Calculated properties

Sc₂CoIn [#123], -1% equibiaxial strain in (100) | r2SCAN meta-GGA | magnetic moment 0.24 μB per atom
Cu₂GaBS₄ [#82] | DFT (PBEsol) | volume 15.9 Å³ per atom